Compound, Symmetry, System, Method, Remark, Result, measured
hafnium niobium carbide HfNbC₂, P4/mmm, (110) surface plane, r2SCAN, -, vacuum work function 3.53 eV, -
ordered Pb₄Mg₀.₂₅Zn₀.₇₅TiNb₂O₁₂, Cm, -, r2SCAN, -, density ρ 8.05 g/cm^3; E_hull (compound itself excluded from the hull) 31 meV atom⁻¹; cohesion energy 5.45 eV atom⁻¹, -
barium nickel arsenide Ba₂Ni₆As₅, I4/mmm, -, r2SCAN, -, compression modulus 84 GPa, -
Ni-Pt compound Ni₃Pt₇, P4/mmm, -, r2SCAN, -, ΔHf -0.09 eV atom⁻¹, "Pt0.7Ni0.3 (alloy, Fm-3m): formation enthalpy = -7.238 kJ/mol, or -0.07502 eV/atom (298 K, solid solution, from solid Pt and Ni)"
Ba₄Y₂Cu₆NiO₁₅ (001) surface, Amm2, -, r2SCAN, -, E_ads(H) from r2SCAN -1.44 eV; E_ads(S) from r2SCAN -0.46 eV; r2SCAN adsorption energy of H relative to that of S -0.98 eV, -
Hf-Al compound Hf₂Al₃, Fdd2, -, r2SCAN, -, G 76 GPa; elastic modulus (E) 188 GPa, -
TlAlSiO₄, P2₁/c, -, r²SCAN+rVV10, -, density ρ 5.23 g/cm^3; E_hull (compound itself excluded from the hull) -29 meV atom⁻¹; cohesion energy 5.92 eV atom⁻¹, -
Cs₂KSbBr₆, Fm-3m, -, r²SCAN+rVV10, -, density ρ 3.80 g/cm^3; E_hull (compound itself excluded from the hull) 44 meV atom⁻¹; cohesion energy 2.92 eV atom⁻¹, -
holmium chromate (HoCrO₄), I4₁/amd, -, r²SCAN+rVV10, -, ΔHf -2.90 eV atom⁻¹, -
Co₂₄OS₃₂, Cm, nonmagnetic calculation, r2SCAN, -, density ρ 5.10 g/cm^3; cohesion energy 4.15 eV atom⁻¹; total DOS at the Fermi energy 0.639 per eV per atom, -
Fe-Co-Al compound FeCo₄Al₃, P4/mmm, -, r2SCAN, -, G 127 GPa; elastic modulus (E) 313 GPa, -
orthorhombic gadolinium nickelate (121) surface, -, -, RPBE, -, "OH adsorption energy using the revised PBE functional of Hammer, Hansen and Nørskov 0.42 eV", -
Cd11Zn4IrTe16, I-42m, -, r²SCAN+rVV10, -, G 16 GPa; elastic modulus (E) 43 GPa, -
Ca₃₅TaN₁₂Te₁₈ (1-10) surface, P1, -, r²SCAN+rVV10, may be polar, surface energy per unit area 0.89 J/m², -
Ga3Mo(NO2)4(NO3)16, P1, -, r²SCAN+rVV10, -, ΔHf -0.46 eV atom⁻¹, -
manganese tantalum niobium oxide MnTaNbO₆, P2₁2₁2, -, HSE06, -, magnetization M 0.00 Bohr magnetons per atom, -